First-principles data

## Mg4Au5Al in P4/mmm
r²SCAN results
number of 5d electrons per gold atom in filled states: 9.8
Au 5d-band center vs. EF (occupied states): -5.28 eV
number of 3p electrons per aluminum atom in filled states: 2.6
Al 3p-band center vs. EF (occupied states): -4.76 eV

## AgCuO2 in P63/mmc
r2SCAN+U results
number of 4d electrons per silver atom in filled states: 9.7
Ag 4d-band center vs. VBM (occupied states): -3.66 eV
number of 3d electrons per copper atom in filled states: 9.0
Cu 3d-band center vs. VBM (occupied states): -4.95 eV
number of 2p electrons per oxygen atom in filled states: 5.0
O 2p-band center vs. VBM (occupied states): -3.56 eV

## CuSe4S2Br2 in P-1
r2SCAN+rVV10 results
number of 3d electrons per copper atom in filled states: 9.5
Cu 3d-band center vs. VBM (occupied states): -2.54 eV
number of 4p electrons per selenium atom in filled states: 4.0
number of 3p electrons per sulfur atom in filled states: 4.2
number of 4p electrons per bromine atom in filled states: 5.5
Br 4p-band center vs. VBM (occupied states): -2.23 eV

## Rb3WF8 in Cmc21
r2SCAN+U results
number of 4p electrons per rubidium atom in filled states: 6.0
Rb 4p-band center vs. VBM (occupied states): -9.19 eV
number of 5d electrons per tungsten atom in filled states: 2.9
W 5d-band center vs. VBM (occupied states): -5.65 eV
number of 2p electrons per fluorine atom in filled states: 5.6
F 2p-band center vs. VBM (occupied states): -4.41 eV

## Sr2Au4Sn3Sb in P-4m2
r²SCAN results
number of 5d electrons per gold atom in filled states: 9.7
Au 5d-band center vs. EF (occupied states): -4.98 eV
number of 5s electrons per tin atom in filled states: 1.7
Sn 5s-band center vs. EF (occupied states): -7.41 eV
number of 5p electrons per tin atom in filled states: 3.2
Sn 5p-band center vs. EF (occupied states): -3.00 eV

## Y3CuTe2 in C2/m
r2SCAN+rVV10 results
number of 5p electrons per tellurium atom in filled states: 4.5
Te 5p-band center vs. EF (occupied states): -3.93 eV

## RbSF5 in Pnma
r²SCAN results
number of 4p electrons per rubidium atom in filled states: 6.0
Rb 4p-band center vs. VBM (occupied states): -8.09 eV
number of 3p electrons per sulfur atom in filled states: 1.8
S 3p-band center vs. VBM (occupied states): -6.24 eV
number of 2p electrons per fluorine atom in filled states: 5.4
F 2p-band center vs. VBM (occupied states): -3.68 eV

## Ni(C2H8N2)(C2O4) in C2/m
r2SCAN+rVV10 results
number of 2p electrons per nitrogen atom in filled states: 4.1
N 2p-band center vs. VBM (occupied states): -5.86 eV
number of 1s electrons per hydrogen atom in filled states: 0.6
H 1s-band center vs. VBM (occupied states): -6.29 eV
number of 3d electrons per nickel atom in filled states: 8.3
Ni 3d-band center vs. VBM (occupied states): -1.58 eV

## RbTl(HF2)2 in I422
r²SCAN results
number of 4p electrons per rubidium atom in filled states: 6.0
Rb 4p-band center vs. VBM (occupied states): -8.27 eV
number of 6s electrons per thallium atom in filled states: 1.9
Tl 6s-band center vs. VBM (occupied states): -2.17 eV
number of 6p electrons per thallium atom in filled states: 0.4
Tl 6p-band center vs. VBM (occupied states): -3.30 eV

## Fe7O2F14 in P-1
r2SCAN+U results
number of 3d electrons per iron atom in filled states: 5.8
Fe 3d-band center vs. VBM (occupied states): -5.64 eV
number of 2p electrons per oxygen atom in filled states: 5.1
O 2p-band center vs. VBM (occupied states): -3.66 eV
number of 2p electrons per fluorine atom in filled states: 5.7
F 2p-band center vs. VBM (occupied states): -5.29 eV

## CaCu2GaAl in Imm2
r²SCAN results
number of 3d electrons per copper atom in filled states: 9.7
Cu 3d-band center vs. EF (occupied states): -3.21 eV
number of 4s electrons per gallium atom in filled states: 1.3
Ga 4s-band center vs. EF (occupied states): -6.46 eV
number of 4p electrons per gallium atom in filled states: 2.8
Ga 4p-band center vs. EF (occupied states): -2.61 eV

## rhombohedral GdCr3(BO3)4
r2SCAN+U results
number of 5d electrons per gadolinium atom in filled states: 1.1
Gd 5d-band center vs. VBM (occupied states): -4.05 eV
number of 4f electrons per gadolinium atom in filled states: 7.1
Gd 4f-band center vs. VBM (occupied states): -3.69 eV
number of 3d electrons per chromium atom in filled states: 4.0
Cr 3d-band center vs. VBM (occupied states): -2.25 eV

## BaIn2Al2 in I4/mmm
r²SCAN results
number of 5p electrons per barium atom in filled states: 5.9
Ba 5p-band center vs. EF (occupied states): -13.96 eV
number of 5s electrons per indium atom in filled states: 1.1
In 5s-band center vs. EF (occupied states): -5.66 eV
number of 5p electrons per indium atom in filled states: 2.2
In 5p-band center vs. EF (occupied states): -3.06 eV

## Tl2CuBr4 in P4/mmm
r2SCAN+U+rVV10 results
number of 6s electrons per thallium atom in filled states: 2.0
Tl 6s-band center vs. VBM (occupied states): -3.46 eV
number of 6p electrons per thallium atom in filled states: 0.8
number of 3d electrons per copper atom in filled states: 9.5
Cu 3d-band center vs. VBM (occupied states): -3.71 eV
number of 4p electrons per bromine atom in filled states: 5.4

## Sr7CaMnTi7O24 in R3m
r2SCAN+U results
number of 3d electrons per manganese atom in filled states: 4.8
Mn 3d-band center vs. VBM (occupied states): -4.16 eV
number of 3d electrons per titanium atom in filled states: 1.9
Ti 3d-band center vs. VBM (occupied states): -3.44 eV
number of 2p electrons per oxygen atom in filled states: 5.1
O 2p-band center vs. VBM (occupied states): -2.35 eV

## C14H14N4S2 in P21/c
r2SCAN+rVV10 results
number of 3p electrons per sulfur atom in filled states: 4.3
S 3p-band center vs. VBM (occupied states): -1.48 eV

## GdNi4B in P6/mmm
r²SCAN results
number of 2p electrons per boron atom in filled states: 2.7
B 2p-band center vs. EF (occupied states): -4.48 eV

## La6Rh2IrTe3 in C2/m
r2SCAN+rVV10 results
number of 5d electrons per iridium atom in filled states: 8.1
Ir 5d-band center vs. EF (occupied states): -2.56 eV
number of 5s electrons per tellurium atom in filled states: 1.6
Te 5s-band center vs. EF (occupied states): -11.39 eV
number of 5p electrons per tellurium atom in filled states: 4.4
Te 5p-band center vs. EF (occupied states): -3.08 eV

## Cs2Hg2SnCl4 in I4/mmm
r2SCAN+rVV10 results
number of 5p electrons per cesium atom in filled states: 6.0
Cs 5p-band center vs. EF (occupied states): -8.89 eV
number of 5d electrons per mercury atom in filled states: 10
Hg 5d-band center vs. EF (occupied states): -6.90 eV
number of 5s electrons per tin atom in filled states: 1.8
Sn 5s-band center vs. EF (occupied states): -6.33 eV

## Ag5Au in Amm2
r²SCAN results
number of 4d electrons per silver atom in filled states: 9.9
Ag 4d-band center vs. EF (occupied states): -4.73 eV
number of 5d electrons per gold atom in filled states: 9.8
Au 5d-band center vs. EF (occupied states): -4.33 eV

## Rb2BaPu3O12 in P-1
r2SCAN+U results
number of 5f electrons per plutonium atom in filled states: 4.8
Pu 5f-band center vs. VBM (occupied states): -2.06 eV
number of 2p electrons per oxygen atom in filled states: 4.5
O 2p-band center vs. VBM (occupied states): -2.42 eV

## FeCu4Au5 in P4/mmm
r²SCAN results
number of 3d electrons per iron atom in filled states: 6.6
Fe 3d-band center vs. EF (occupied states): -3.22 eV
number of 3d electrons per copper atom in filled states: 9.8
Cu 3d-band center vs. EF (occupied states): -2.52 eV
number of 5d electrons per gold atom in filled states: 9.7
Au 5d-band center vs. EF (occupied states): -4.96 eV

## Ac3V2N6 in I4/mmm
r²SCAN results
number of 2p electrons per nitrogen atom in filled states: 3.9
N 2p-band center vs. EF (occupied states): -3.65 eV

## Sr3PbNiO6 in R-3c
r2SCAN+U results
number of 6s electrons per lead atom in filled states: 1.0
Pb 6s-band center vs. VBM (occupied states): -7.37 eV
number of 6p electrons per lead atom in filled states: 1.0
Pb 6p-band center vs. VBM (occupied states): -3.48 eV
number of 3d electrons per nickel atom in filled states: 8.2
Ni 3d-band center vs. VBM (occupied states): -2.62 eV